Computed values

r2SCAN+rVV10 predicts that SiSeS [P21/c, monoclinic] has a lowest Γ-point optical vibrational wavenumber of 58 cm⁻¹, a maximum zone-center phonon frequency with LO-TO splitting of 599 cm⁻¹ and an out-of-plane static dielectric constant of 4.31. r2SCAN predicts that Na2MnSiO4 [Pc, monoclinic] has a lowest Γ-point optical vibrational wavenumber of 94 cm⁻¹. r2SCAN+U gives Li8CoO6 [P63cm, hexagonal] a lowest Γ-point optical vibrational wavenumber of 120 cm⁻¹. r2SCAN+rVV10 gives CaBi3O6 [R-3, rhombohedral] a lowest Γ-point optical vibrational wavenumber of 50 cm⁻¹ and a highest Γ-point phonon frequency without LO–TO splitting of 538 cm⁻¹. r2SCAN predicts that GdAgTe2 [P-421m] has a lowest Γ-point optical vibrational wavenumber of 39 cm⁻¹. r2SCAN predicts that Ti4GeN2 [Cmcm, orthorhombic] has a lowest Γ-point optical vibrational wavenumber of 122 cm⁻¹ and a highest Γ-point phonon frequency without LO–TO splitting of 587 cm⁻¹. r2SCAN+U gives Ni2FeSbO6 [R3, rhombohedral] a lowest Γ-point optical vibrational wavenumber of 169 cm⁻¹. r2SCAN+rVV10 predicts that defect chalcopyrite ZnIn2Te4 has a lowest Γ-point optical vibrational wavenumber of 51 cm⁻¹, a maximum zone-center phonon frequency with LO-TO splitting of 194 cm⁻¹ and a largest eigenvalue of the static dielectric tensor of 11.9. r2SCAN+rVV10 predicts that InSbTe3 [R3m, rhombohedral] has a lowest Γ-point optical vibrational wavenumber of 38 cm⁻¹, a maximum zone-center phonon frequency with LO-TO splitting of 170 cm⁻¹ and a mean polar phonon frequency of 62 cm⁻¹. r2SCAN predicts that marcasite LiO2 has a lowest Γ-point optical vibrational wavenumber of 158 cm⁻¹. r2SCAN gives Mo2O3 [R-3c, rhombohedral] a lowest Γ-point optical vibrational wavenumber of 237 cm⁻¹ and a highest Γ-point phonon frequency without LO–TO splitting of 721 cm⁻¹. r2SCAN+rVV10 predicts that BiScS3 [R3c] has a lowest Γ-point optical vibrational wavenumber of 53 cm⁻¹, a maximum zone-center phonon frequency with LO-TO splitting of 362 cm⁻¹ and a mean polar phonon frequency of 86 cm⁻¹. r2SCAN+U predicts that Na6Ni3MnSb2O12 [P2, monoclinic] has a lowest Γ-point optical vibrational wavenumber of 110 cm⁻¹. r2SCAN+rVV10 gives CaPdF4 [I4/mcm, tetragonal] a lowest Γ-point optical vibrational wavenumber of 113 cm⁻¹ and a maximum zone-center phonon frequency with LO-TO splitting of 575 cm⁻¹. r2SCAN+rVV10 gives ScSbSe3 [R3m] a lowest Γ-point optical vibrational wavenumber of 54 cm⁻¹, a maximum zone-center phonon frequency with LO-TO splitting of 286 cm⁻¹ and a mean polar phonon frequency of 77 cm⁻¹. r2SCAN predicts that GdGaO3 [Pnma, orthorhombic] has a lowest Γ-point optical vibrational wavenumber of 90 cm⁻¹. r2SCAN+U gives double perovskite Ba2MnWO6 [Fm-3m, cubic] a lowest Γ-point optical vibrational wavenumber of 88 cm⁻¹. r2SCAN+U gives Y2Cr2O7 [I41/a] a lowest Γ-point optical vibrational wavenumber of 30 cm⁻¹. r2SCAN+rVV10 predicts that Ag2MgSiS4 [I-42m] has a lowest Γ-point optical vibrational wavenumber of 48 cm⁻¹, a maximum zone-center phonon frequency with LO-TO splitting of 549 cm⁻¹ and a largest eigenvalue of the static dielectric tensor of 7.63. PBEsol predicts that HfTaN [P4/nmm, tetragonal] has a lowest Γ-point optical vibrational wavenumber of 105 cm⁻¹, a highest Γ-point phonon frequency without LO–TO splitting of 581 cm⁻¹ and a root-mean-square vibrational frequency of 308 cm⁻¹. r2SCAN+rVV10 gives PbPr2Se4 [I-42d, tetragonal] a lowest Γ-point optical vibrational wavenumber of 32 cm⁻¹ and a highest vibrational frequency of 202 cm⁻¹. r2SCAN+rVV10 predicts that KCuZnTe2 [I-4m2, tetragonal] has a lowest Γ-point optical vibrational wavenumber of -20 cm⁻¹ and a maximum zone-center phonon frequency with LO-TO splitting of 195 cm⁻¹. r2SCAN+U predicts that CuGeO3 [P21/c] has a lowest Γ-point optical vibrational wavenumber of 93 cm⁻¹. r2SCAN+D4 predicts that As2Te2Se [R-3m, rhombohedral] has a lowest Γ-point optical vibrational wavenumber of 51 cm⁻¹, a maximum zone-center phonon frequency with LO-TO splitting of 224 cm⁻¹ and an out-of-plane static dielectric constant of 20.92. r2SCAN+U gives Ba2V3O9 [P21, monoclinic] a lowest Γ-point optical vibrational wavenumber of 45 cm⁻¹. r2SCAN+rVV10 gives Li2ErCuBr6 [C2, monoclinic] a lowest Γ-point optical vibrational wavenumber of 53 cm⁻¹, a maximum zone-center phonon frequency with LO-TO splitting of 287 cm⁻¹ and a mean polar phonon frequency of 128 cm⁻¹. r2SCAN+rVV10 predicts that Ga2SiS [I-42d] has a lowest Γ-point optical vibrational wavenumber of 84 cm⁻¹, a maximum zone-center phonon frequency with LO-TO splitting of 421 cm⁻¹ and a largest eigenvalue of the static dielectric tensor of 14.6. r2SCAN+U gives Pb2CoWO6 [C2/m, monoclinic] a lowest Γ-point optical vibrational wavenumber of 22 cm⁻¹. r2SCAN gives TiGeO3 [R-3] a lowest Γ-point optical vibrational wavenumber of 107 cm⁻¹ and a highest Γ-point phonon frequency without LO–TO splitting of 698 cm⁻¹. r2SCAN+U predicts that inverse spinel NiGa2O4 [Imma, orthorhombic] has a lowest Γ-point optical vibrational wavenumber of 147 cm⁻¹. r2SCAN+rVV10 predicts that La3InTe6 [Pnnm] has a lowest Γ-point optical vibrational wavenumber of -17 cm⁻¹ and a maximum zone-center phonon frequency with LO-TO splitting of 208 cm⁻¹. r2SCAN+U predicts that Co(VO)2(PO4)2 [P21/c, monoclinic] has a lowest Γ-point optical vibrational wavenumber of 104 cm⁻¹.